Computed values

* clean IrO2(110), etch step ClF3(g) → ClF (near the surface, with no covalent bond to it) + 2 F (each on 1 Ir) (ClF3 breaking its Cl-F bond), A = 1.20 nm² per surface cell: r2SCAN+rVV10 (remark: not checked against measurements; no saddle was found) activation energy referenced to the starting configuration of the path 0.00 eV
* amorphous SiO2 with 4.1 OH/nm², reaction Ru(PhEt)(Et-chd) → Ru(PhEt)* + Et-chd (Ru(PhEt)(Et-chd) = (1-ethyl-1,4-cyclohexadiene)(ethylbenzene)ruthenium) at a full inhibitor layer of trimethoxy(propyl)silane (bound by Si(nPr)(OMe)3 + H* → SiC5H13O2* + CH4O; 2.8 per nm²), slab cell with a surface area of 1.45 nm²: r2SCAN+rVV10 (remark: not checked against measurements; crowded by its periodic images; from a constrained structure, not a true saddle; one patch of a glass that a learned potential made; the slab has a lower form) activation energy from the adsorbed state 6.00 eV
* clean TiN(100), reaction MoF6 → MoF5* + F*, slab cell with a surface area of 1.16 nm²: RPBE//r2SCAN+rVV10 (remark: r2SCAN+rVV10 missed its lab check on barriers; a structure isn't fully relaxed; the path was followed in a higher electronic state) activation energy from the adsorbed state 0.37 eV, ΔE‡ relative to the separated reactants -2.13 eV
* clean ruthenium (0001) surface, reaction Ru(EtCp)2 → C14H17Ru* + H* (by C-H scission; Ru(EtCp)2 = bis(ethylcyclopentadienyl)ruthenium), slab cell with a surface area of 1.01 nm²: r2SCAN+rVV10 (remark: this method missed its lab check on barriers; a higher saddle may lie on the way; crowded by its periodic images; the adsorbed molecule has a nearly broken bond) activation energy from the adsorbed state 0.34 eV
* adsorbate-free InN(11-20), reaction Zn (adatom) + In (top layer) → Zn (top layer) + In (adatom) (an adatom's exchange into the top layer), lateral cell area of 1.40 nm²: HSE06-D3(BJ)//r2SCAN+rVV10 (remark: not checked against measurements) activation barrier 1.34 eV, reverse activation barrier E_a(rev) 1.75 eV
* 2×1-reconstructed Ge(100) with each dimer atom terminated by one H, reaction Ge-H* + MoO2Cl2 → Ge-MoO2Cl* + HCl (ligand exchange on a hydrogen-ended surface), lateral cell area of 1.28 nm²: HSE06-D3(BJ)//r2SCAN+rVV10 with a CCSD(T) cluster correction (remark: not checked against measurements) activation barrier relative to the adsorbed state 1.20 eV, reverse barrier from the adsorbed products 0.66 eV, energetic span δE, max(E_j − E_i) with state j after state i, desorption included 1.20 eV
* Si(110), with one H on each top Si atom, reaction Si-H* + Si2H6 → Si-SiH3* + SiH4, 1.25 nm² cell: HSE06-D3(BJ)//r2SCAN+rVV10 (remark: r2SCAN+rVV10 missed its lab check on barriers) activation energy from the adsorbed state 2.31 eV, ΔE‡ relative to the separated reactants 1.97 eV
* hydrogen-covered Si0.75Ge0.25 (001) surface with 2×1 periodicity, apart from the reaction site, with in-plane lattice constrained to silicon (ε = −1.0%), reaction Si2H6(g) → SiH3* + SiH3* (dissociative adsorption; SiH3 goes to the Si atom and SiH3 to the Ge atom) at the two atoms of one dimer (bare Si and bare Ge), lateral cell area of 2.36 nm²: r2SCAN+rVV10 (remark: this method missed its lab check on barriers; one random arrangement of the alloy) activation barrier relative to the adsorbed state 0.70 eV, ΔE_TS with reactants at infinite separation as reference 0.21 eV, reverse activation barrier E_a(rev) 2.60 eV, overall reaction barrier, maximum energy rise from any state to a subsequent state 0.70 eV
* clean copper (111) surface, reaction Ru(EtCp)(dmpd) → Ru(EtCp)* + dmpd* (Ru(EtCp)(dmpd) = (2,4-dimethylpentadienyl)(ethylcyclopentadienyl)ruthenium), slab cell with a surface area of 0.88 nm²: r2SCAN+rVV10 (remark: this method missed its lab check on barriers; a higher saddle may lie on the way; a structure isn't fully relaxed; crowded by its periodic images; the saddle covers only part of the step) activation energy from the adsorbed state 1.38 eV, ΔE‡ relative to the separated reactants 0.22 eV
* amorphous TiO2 with 4.1 OH per nm², reaction O-H* + HfCp2Me2 → O-Hf(C5H5)2Me* + CH4 (HfCp2Me2 = bis(cyclopentadienyl)dimethylhafnium), 1.46 nm² cell: ωB97M-V//r2SCAN+rVV10 (remark: r2SCAN+rVV10 missed its lab check on barriers; one patch of a glass that a learned potential made) activation energy from the adsorbed state 0.48 eV, ΔE‡ relative to the separated reactants -0.72 eV
* otherwise H-covered Si(110), reaction SiH2CH3* + H* → SiH2* + CH4(g) (elimination from an adsorbed fragment; the group's CH3 leaves with the other site's H) at two bonded surface atoms (Ge-SiH2CH3 and Ge-H), 1.25 nm² cell: r2SCAN+rVV10 (remark: not checked against measurements) activation barrier (from the start of the path) 2.56 eV
* bare a-InGaZnO4 slab, etch step *In + *OH + HCl(g) → *In-Cl + H2O(g) (HCl turning OH into H2O, with its Cl going to In; once the site has reacted with 1 HCl), A = 1.16 nm² per surface cell: ωB97M-V//r2SCAN+rVV10 (remark: not checked against measurements; one patch of a glass that a learned potential made; the reference surface relaxed to a lower form) activation barrier relative to the adsorbed state 0.51 eV, saddle-point energy relative to the separated reactants -0.06 eV
* hydroxylated m-HfO2(-111) with 2.3 terminal and 2.3 bridging OH groups per nm², reaction O-H* + O-Hf(MeCp)2(OMe)* → (O)2Hf(MeCp)2* + MeOH (later ligand exchange; following O-H* + Hf(MeCp)2Me(OMe) → O-Hf(MeCp)2(OMe)* + CH4; the grafted Hf is bonded to one O of the surface), lateral cell area of 1.31 nm²: rev-vdW-DF2//r2SCAN+rVV10 (remark: r2SCAN+rVV10 missed its lab check on barriers; other bonds change too) activation barrier 1.30 eV, reverse barrier from the adsorbed products 0.01 eV, energetic span δE, max(E_j − E_i) with state j after state i, desorption included 1.80 eV
* hydroxylated m-ZrO2(-111), bridging OH coverage 4.5 nm⁻², reaction O-H* + Ru(PhEt)(Et-chd) → O-Ru(PhEt)(Et-chd·H)* (Ru(PhEt)(Et-chd) = (1-ethyl-1,4-cyclohexadiene)(ethylbenzene)ruthenium), slab cell with a surface area of 1.33 nm²: r2SCAN+rVV10 (remark: this method missed its lab check on barriers; a lower path may exist) activation energy from the adsorbed state 1.33 eV, ΔE‡ relative to the separated reactants 0.20 eV
* H-terminated 4H-SiC(0001) (one H per surface Si atom), etch step (*C)3SiH + HCl(g) → (*C)3SiCl + H2(g) (HCl replacing H), 0.98 nm² slab model: RPBE//r2SCAN+rVV10 (remark: r2SCAN+rVV10 missed its lab check on barriers; on the hexagonally stacked one of this polytype's two terraces) activation barrier relative to the adsorbed reactants 1.96 eV, saddle-point energy relative to the separated-reactant asymptote 1.99 eV, reverse barrier from the adsorbed products 2.60 eV, maximum energy increase from any state to any later state along the reaction path, counting desorption 1.99 eV
* SiBCN (amorphous, 8 at% H, model formula Si28B24N54C8H10), reaction Si-C + H2 → Si-H + H-C of one molecule with one Si-C bond, attack on Si bonded to 3 N and 1 C, at one 1.82 Å bond chosen for a low-energy TS, the leaving C linked to 1 B and 2 Si with angles of 106° and 133° to that bond: PBE0-D3(BJ) on r2SCAN+rVV10 geometries (remark: barely checked against measurements; the glass is a bond-switching model; other bonds change too; this glass's gap and easiest reactions may be those of defects; probably about 0.2 eV too low, to judge by coupled cluster on molecules; the attacked bond doesn't fully break) transition-state energy above the molecule's lowest state beside the bond 1.56 eV
* amorphous Al2O3 with 7.2 OH/nm², reaction O-H* + SiH4 → O-SiH3* + H2, slab cell with a surface area of 1.11 nm²: rev-vdW-DF2//r2SCAN+rVV10 (remark: r2SCAN+rVV10 missed its lab check on barriers; a higher saddle may lie on the way; an unconfirmed saddle; includes a surface proton's move; one patch of a glass that a learned potential made; other bonds change too; the slab has a lower form) activation energy from the adsorbed state 0.77 eV
* β-Si3N4(0001) with 6.0 × 10¹⁴ NH2/cm² and 6.0 × 10¹⁴ NH/cm², etch step (*N)2(*NH)SiF + HCl(g) + NH3(g) → (*N)2SiClF···*NH2 + NH3(g) (HCl adding across the Si-N back bond (to *NH), with NH3 as the proton's relay), 1.50 nm² slab model: rev-vdW-DF2//r2SCAN+rVV10 (remark: r2SCAN+rVV10 missed its lab check on barriers; a higher saddle may lie on the way; the saddle covers only a later part of the step) kinetic barrier from the starting point of the reaction pathway 2.42 eV, saddle-point energy relative to the separated-reactant asymptote 1.17 eV
* clean molybdenum (110) surface, reaction C5H7O2* + H2 → Hacac + H* at a full inhibitor layer of acetylacetone (enol) (bound by Hacac → C5H7O2* + ½ H2; 3.3 per nm²), slab cell with a surface area of 1.54 nm²: RPBE//r2SCAN+rVV10 (remark: r2SCAN+rVV10 missed its lab check on layers' densities and losses) activation energy from the adsorbed state 1.02 eV, ΔE‡ relative to the separated reactants 1.06 eV, ΔE, separated reactants → adsorbed products 0.70 eV, E(separated products) − E(separated reactants) -1.10 eV, energy required to desorb the gaseous product -1.80 eV
* Cu2O(100) surface bearing 5.6 bridging OH groups per nm², representing the native oxide of copper, reaction HfCpCl3 → Hf(C5H5)Cl2* + Cl* (with one of the surface's OH pulled off it and onto the Hf, so that the unit has no bond to the surface; HfCpCl3 = trichloro(cyclopentadienyl)hafnium), slab cell with a surface area of 1.43 nm²: rev-vdW-DF2//r2SCAN+rVV10 (remark: r2SCAN+rVV10 missed its lab check on barriers; an approximate top, which may be no true saddle; includes a rearrangement of the surface) activation energy from the adsorbed state 0.05 eV
* AlN(10-10), with one NH2 on each top Al and one H on each top N, reaction N-H* + N-AlMe(OiPr)* → (N)2Al(OiPr)* + CH4 (later ligand exchange; following N-H* + AlMe2(OiPr) → N-AlMe(OiPr)* + CH4; the grafted Al is bonded to one N and one NH2 of the surface), 0.93 nm² cell: RPBE//r2SCAN+rVV10 (remark: r2SCAN+rVV10 missed its lab check on barriers; may be largely strain) activation barrier 1.46 eV, reverse barrier from the adsorbed products 1.53 eV
* adsorbate-free W(110), reaction Br* + H* → HBr (ligand's removal by adsorbed hydrogen; following HBr → Br* + H*), lateral cell area of 1.13 nm²: RPBE//r2SCAN+rVV10 (remark: not checked against measurements; no saddle was found) activation barrier 2.28 eV
* otherwise clean (10-10) surface of GaN subjected to +3.0% strain in the surface plane, reaction NH3(g) + CH3* → NH2* + CH4(g) (exchange with a surface group; the molecule's H atom bonds to the surface group's C atom, and the rest of the molecule stays on the surface) at a surface Ga atom, with an H-terminated N neighbour, 1.40 nm² supercell: ωB97M-V//r2SCAN+rVV10 (remark: not checked against measurements) activation barrier relative to the adsorbed state 1.77 eV, ΔE_TS with reactants at infinite separation as reference 0.20 eV, reverse barrier from the adsorbed products 0.43 eV, energetic span δE, max(E_j − E_i) with state j after state i, desorption included 1.77 eV
* adsorbate-free Ir(111), reaction W(CO)5* → W(CO)4* + CO* (further dissociation; following W(CO)6 → W(CO)5* + CO*; the grafted W is bonded to three Ir of the surface), lateral cell area of 1.02 nm²: r2SCAN+rVV10 (remark: not checked against measurements; no saddle was found) reaction barrier referenced to the starting point of the path 0.00 eV